FeTe (iron(II) telluride) (space group C2/m) by r2SCAN+rVV10 → density 6.82 g/cm³, cohesive energy 3.78 eV/atom, states at Fermi level 0.634 per eV per atom; vs expt.: FeTe (P4/nmm): density 6.8 g/cm³, cohesive energy 650 kJ/mol (heats of formation)
ZnB4Sb3 (space group P1) by r2SCAN+rVV10 → density 5.22 g/cm³, energy above competing phases 70 meV/atom, cohesive energy 4.36 eV/atom, states at Fermi level 0.05 per eV per atom
FeCo2Pd2 (space group I4/mmm) by DFT-r2SCAN → density 9.97 g/cm³, energy above competing phases 95 meV/atom, cohesive energy 4.49 eV/atom, states at Fermi level 0.60 per eV per atom
Hf2WO7 (space group P1) by r2SCAN+rVV10 → density 9.14 g/cm³
Cu2MnSiO4 (space group I-42m) by r2SCAN+U → density 4.92 g/cm³, energy above competing phases 110 meV/atom
Cd3TeO5 (space group P21) by r2SCAN+rVV10 → density 7.35 g/cm³, energy above competing phases 59 meV/atom, cohesive energy 3.56 eV/atom
AlSi4C4N (space group R3m) by DFT-r2SCAN → density 3.23 g/cm³, energy above competing phases 29 meV/atom, cohesive energy 6.29 eV/atom
AgAuF5 (space group C2) by r2SCAN+rVV10 → density 6.71 g/cm³, energy above competing phases 42 meV/atom, cohesive energy 2.86 eV/atom